At the vdW-DF3-opt1 level, a film, in (001) orientation, of intermetallic Ta10Nb (roughly 7 Å in thickness, a {510} face of the cubic parent, outermost tantalum substituted with tungsten) shows an average DOS within approximately ±0.2 eV of the Fermi level of 0.992 states/eV per atom.
According to PBEsol+SOC, MoCr (space group Cmmm) has an average DOS within approximately ±0.2 eV of the Fermi level of 0.767 states/eV per atom.
At the LDA level, Fe5Sn (space group P-3m1) shows an average DOS within approximately ±0.2 eV of the Fermi level of 0.856 states/eV per atom, a spin polarisation near the Fermi level of -27.00 % and a largest local spin magnetic moment μ_spin of 2.410 μ_B.
At the LDA level, intermetallic WRh (space group P4/mmm) shows an average DOS within approximately ±0.2 eV of the Fermi level of 0.502 states/eV per atom and an average electron speed at the Fermi level of 7.161 10⁵ m/s.
According to r2SCAN, intermetallic Sc4Co2Cu (space group R-3m) has an average DOS within approximately ±0.2 eV of the Fermi level of 0.639 states/eV per atom.
At the r²SCAN+SOC level, the intermetallic Ba6Mg2In (1 0 0) surface (space group Fmmm) (9.1 Å thin film) shows an average DOS within approximately ±0.2 eV of the Fermi level of 0.991 states/eV per atom.
At the LDA level, intermetallic Sc4NiCu2Ga (space group R-3m) shows an average DOS within approximately ±0.2 eV of the Fermi level of 0.744 states/eV per atom.
According to vdW-DF3-opt1, the intermetallic Mg4Zr5 (1 0 0) surface (space group I4/mmm) (14.1 Å thin film) has an average DOS within approximately ±0.2 eV of the Fermi level of 1.234 states/eV per atom.
According to r2SCAN, the intermetallic Ag7Cu3 (1 1 0) surface (space group P4/mmm) (4.0 Å thin film) has an average DOS within approximately ±0.2 eV of the Fermi level of 0.290 states/eV per atom.
At the HSE06 level, the (111) surface of L12 TaRh3 (space group Pm-3m) (6.7 Å film) shows an average DOS within approximately ±0.2 eV of the Fermi level of 0.699 states/eV per atom.
According to HSE06, the (100) surface of Y2Sc2Ge2N (space group I4/mmm) (6.4 Å film) has an average DOS within approximately ±0.2 eV of the Fermi level of 0.648 states/eV per atom.
According to PBEsol, intermetallic Ca4Pt3Ag (space group R-3m) has an average DOS within approximately ±0.2 eV of the Fermi level of 0.262 states/eV per atom, a G_Hill of 30.27 GPa, a VRH-averaged elastic modulus E of 79.43 GPa, an elastic stiffness coefficient c11 of 114.1 GPa, an elastic stiffness coefficient c12 of 52.03 GPa and an elastic stiffness coefficient c13 of 45.22 GPa.
According to HISS, the (101) surface of La5Ga4Al (space group P4/mmm) (14.6 Å film) has an average DOS within approximately ±0.2 eV of the Fermi level of 0.469 states/eV per atom.
At the LDA level, the intermetallic Mn2Co3Al (0 1 0) surface (space group Cmmm) (11.9 Å thin film) shows an average DOS within approximately ±0.2 eV of the Fermi level of 0.857 states/eV per atom, a spin polarisation near the Fermi level of 19.99 % and a largest local spin magnetic moment μ_spin of 2.935 μ_B.
According to TASK, the (11-20) facet of yttrium copper silicide (YCuSi) (space group P63/mmc) (10.2 Å thin film) has an average DOS within approximately ±0.2 eV of the Fermi level of 0.274 states/eV per atom.
At the r2SCAN level, the (11-20) surface of MgYNi2Si2 (space group P-3m1) (4.0 Å film) shows an average DOS within approximately ±0.2 eV of the Fermi level of 0.703 states/eV per atom.
According to HSE06, the (100) surface of RhAs (space group Pnma) (14.1 Å film) has an average DOS within approximately ±0.2 eV of the Fermi level of 0.319 states/eV per atom.
According to HSE12, the Ta2V2CN3 (11-20) surface (space group P3m1) (4.7 Å thin film) has an average DOS within approximately ±0.2 eV of the Fermi level of 0.158 states/eV per atom.
At the r²SCAN+D3(BJ) level, Mg2ScZn (space group I4/mmm) shows an average DOS within approximately ±0.2 eV of the Fermi level of 0.418 states/eV per atom.
At the HSE06 level, intermetallic V5Al3 (space group I4/mmm) shows an average DOS within approximately ±0.2 eV of the Fermi level of 0.514 states/eV per atom.
At the PBEsol level, a film, in (101) orientation, of niobium chromium silicide (Nb4CrSi3) (approximately 9 Å thick) shows an average DOS within approximately ±0.2 eV of the Fermi level of 0.673 states/eV per atom.
At the r2SCAN level, the (101) surface of CoGe2 (space group I4/mcm) (3.8 Å film) shows an average DOS within approximately ±0.2 eV of the Fermi level of 0.750 states/eV per atom.
At the PBEsol level, the (1 1 0) facet of yttrium zirconium arsenide (Y2ZrAs3) (space group I4/mmm) (11.2 Å thin film) shows an average DOS within approximately ±0.2 eV of the Fermi level of 0.277 states/eV per atom.
According to SOGGA, the intermetallic Rh6CuAl5 (0 1 0) surface (space group Cmmm) (18.8 Å thin film) has an average DOS within approximately ±0.2 eV of the Fermi level of 0.386 states/eV per atom.
At the LDA level, the intermetallic CaCu4Zn4 (1 0 1) surface (space group I4/m) (7.6 Å thin film) (remark: doubtful) shows an average DOS within approximately ±0.2 eV of the Fermi level of 0.424 states/eV per atom.
According to PBEsol, intermetallic PdNiAuIn2 (space group P3m1) has an average DOS within approximately ±0.2 eV of the Fermi level of 0.472 states/eV per atom, a G_Hill of 40.02 GPa, a VRH-averaged elastic modulus E of 108.8 GPa, an elastic stiffness coefficient c11 of 182.2 GPa, an elastic stiffness coefficient c12 of 112.0 GPa and an elastic stiffness coefficient c13 of 78.01 GPa.
At the r2SCAN level, the (10-11) surface of Y2C electride (space group R-3m) (9.1 Å film) shows an average DOS within approximately ±0.2 eV of the Fermi level of 0.994 states/eV per atom.
According to HSE06, HfNb2C3 (space group P-3m1) has an average DOS within approximately ±0.2 eV of the Fermi level of 0.221 states/eV per atom.
At the TASK level, intermetallic Ta2NbMo3 (space group P4/mmm) shows an average DOS within approximately ±0.2 eV of the Fermi level of 0.616 states/eV per atom.
At the r2SCAN level, intermetallic AgCuAu2Sn2 (space group Immm) shows an average DOS within approximately ±0.2 eV of the Fermi level of 0.316 states/eV per atom.
According to mBEEF, intermetallic WRh5 (space group Amm2) has an average DOS within approximately ±0.2 eV of the Fermi level of 0.967 states/eV per atom.
According to HSE06, the intermetallic BaRhCu2 (11-20) surface (space group R3m) (6.4 Å thin film) has an average DOS within approximately ±0.2 eV of the Fermi level of 0.378 states/eV per atom.